Calculated properties

## MnFeZnAl (Pmmm)
PBEsol results
magnetic moment: 1.1 μ_B/atom

## Ce2Br5 (P2_1/m)
HISS results
magnetic moment: 0.4 μ_B/atom

## BaCoSe2O8 (C2/m)
PBEsol results
remark: doubtful: the cell isn't fully relaxed
magnetic moment: 0.2 μ_B/atom

## FeCo7 (P-6m2)
r2SCAN results
magnetic moment: 1.9 μ_B/atom

## VPtS4 (C2/m), sheet, 1 layer
r²SCAN+D3(BJ) results
magnetic moment: 0.2 μ_B/atom

## Ba2SrV3O9 (P-3m1)
rVV10 results
remark: doubtful: the k-mesh, or the interpolation on it, may be too coarse
magnetic moment: 0.1 μ_B/atom

## FePd3Cu(110) surface (Cmcm), 7.6 Å film
r2SCAN results
magnetic moment: 0.9 μ_B/atom

## MnP-type FeAs
HSEsol results
remark: not the ground state
magnetic moment: 1.0 μ_B/atom

## CrCoPt2(100) surface (I4/mmm), 5.6 Å film
r2SCAN results
remark: not the ground state
magnetic moment: 1.6 μ_B/atom

## Tl2RuCl2Br4(110) surface (C2/m), 11.3 Å film
PBEsol results
magnetic moment: 0.2 μ_B/atom

## Tb2BiO2(101) surface (I4/mmm), 7.4 Å film
PBEsol results
magnetic moment: 2.4 μ_B/atom

## SrCuNiF6(100) surface (C2), 10.8 Å film
HISS results
magnetic moment: 0.3 μ_B/atom

## NiPO4 (I41md)
HSE06 results
magnetic moment: 0.2 μ_B/atom

## MnPd3Al4 (P4/mmm), (110) surface, 6.3 Å film
HSE12 results
magnetic moment: 0.5 μ_B/atom

## Mo3FeS4 (P-1)
HSE06 results
magnetic moment: 0.5 μ_B/atom

## MnAu3, (100) film, about 8 Å thick
HSE12s results
magnetic moment: 1.2 μ_B/atom

## Mo2Ir3Co3 (Amm2)
SOGGA results
magnetic moment: 0.3 μ_B/atom

## ZrCo2P2, (100) film, about 7 Å thick (on the ordered crystal's own axes), with Mn for the outermost Co
PBEsol results
magnetic moment: 0.5 μ_B/atom

## CrBr2(001) surface (P4_2/mnm), 7.5 Å film
PBEsol+U results
magnetic moment: 1.3 μ_B/atom

## FeIn2Se4(101) surface (I-42m), 5.1 Å film
LDA results
magnetic moment: 0.6 μ_B/atom

## NbVO4 (Pmc2_1)
LDA results
magnetic moment: 0.3 μ_B/atom

## NbV3Se8 (Imm2)
r²SCAN+D3(BJ) results
magnetic moment: 0.3 μ_B/atom

## Hf2Fe2Ir4CoNi3Ga4 (Fmm2)
BEEF-vdW results
magnetic moment: 0.4 μ_B/atom

## HfTa3Mn2Au18 (I4mm)
N12 results
magnetic moment: 0.4 μ_B/atom